Calculated properties

| Formula | Symmetry | Functional | States at the Fermi level per eV per atom of its element (Y 4d) | States at the Fermi level per eV per atom of its element (Zn 3d) |
|---|---|---|---|---|
| hexagonal Zn5Y | P6/mmm | r2SCAN | 0.83 | 0.007 |